DFT results

DFT (PBEsol) run on stannite-type Cu2CdSnTe4, under uniaxial strain of +1% in the [110] direction finished: V/N = 29 Å³/atom
hybrid DFT (HSE06) run on DyInSe2 (R-3m) finished: V/N = 28 Å³/atom
DFT (r2SCAN) run on IrPd2AgO6 (R3, no. 146) finished: V/N = 12 Å³/atom
MACE-MPA-0 (machine-learned potential) run on Lu2AsTe (P6_3/mmc, no. 194) finished: V/N = 25 Å³/atom
r2SCAN+D3(BJ) run on Sn2MgO3 (Pmn21) finished: V/N = 18 Å³/atom
MACE-MPA-0 (machine-learned potential) run on Mo6MnFeAl4C4 (Cm, no. 8) finished: V/N = 13 Å³/atom
PET-OMat-S (machine-learned potential) run on AlCu11 (C2/m, no. 12) finished: V/N = 12 Å³/atom
PET-OMat-S (machine-learned potential) run on K3AuSn4 (Pmmn), at 2 GPa finished: V/N = 34 Å³/atom